Simulation summary

r2SCAN meta-GGA gives WSiC2 (space group R3m) (+0.8% uniaxial strain parallel to [1-100]) a volume per atom of 11.7 A^3/atom.
r2SCAN meta-GGA gives InGaAsSb (space group P4/mmm) (at 1.5 GPa) an electronic DOS in a window of about ±0.2 eV centered on the Fermi energy of 0.529 states/eV per atom and a mean carrier speed at the Fermi energy of 8.340 10⁵ m/s.
HSE06 hybrid DFT gives V6Cr5Ga (space group Immm) a theoretical energy gap of 0.00 eV.
HSE06 hybrid DFT predicts that B5P2AsSb2 (space group R3m) (R3m ordering, 25% unlike pairs) has a theoretical energy gap of 1.01 eV.
DFT (PBEsol) predicts that CrFe5Al4 (space group P4/mmm) (+1.5% uniaxial strain parallel to [001]) (remark: doubtful) has an electronic DOS in a window of about ±0.2 eV centered on the Fermi energy of 1.017 states/eV per atom and a spin polarisation in the vicinity of the Fermi level of -50.12 %.
HSE06 hybrid DFT gives Mg3Zn4Te7 (space group Cm) a bulk modulus B of 43 GPa.
r2SCAN+rVV10 gives Al4Ge4Te3S (space group Pm) (remark: doubtful: it includes the strain energy of another functional's geometry) a heat of formation of -0.41 eV/atom.
AM05 gives Ag6Si2O7 (silver pyrosilicate) (space group P2/c) (+3% strain along the [010] axis, no transverse cell relaxation) a theoretical energy gap of 0.26 eV.
mBEEF predicts that YPt2B2C (yttrium platinum borocarbide) (space group I4/mmm) has an electronic DOS in a window of about ±0.2 eV centered on the Fermi energy of 0.326 states/eV per atom.
PBEsol+SOC predicts that Cs3ReH6 (space group Fm-3m) has an electronic DOS in a window of about ±0.2 eV centered on the Fermi energy of 0.460 states/eV per atom, a largest on-site spin moment of 1.673 Bohr magnetons and a magnitude of the largest atomic orbital magnetic moment of 0.478 Bohr magnetons.
HSE06 hybrid DFT gives BaCaAg2As2 (space group P-3m1) (remark: doubtful: it includes the strain energy of another functional's geometry) a heat of formation of -0.89 eV/atom.
r2SCAN+D4 predicts that C2HCl5 (space group Pnma) (under 2 GPa) (remark: doubtful) has an effective mass of electrons of 2.15 m0.
HSEsol predicts that C4H8N10O8 (space group P-1) (under 1.5 GPa) has a theoretical smallest direct gap of 3.769 eV and a directionally averaged hole effective mass (harmonic mean) of 4.292 m0.
rVV10 gives C4H7BrINS2 (space group Cc) (under 3 GPa) a softest optical mode frequency at q = 0 (negative if unstable) of 47.76 cm-1.
HISS predicts that Rh3Ni3Ru2Al8 (space group P4/mmm) has a volume per atom of 12.5 A^3/atom.
LDA+U predicts that Cs2FeBrF6 (space group I4/mmm) (AFM, alternating (101) planes) has a largest on-site spin moment of 4.225 Bohr magnetons and an energy relative to the ferromagnetically initialized state of -287.1 meV per Fe atom.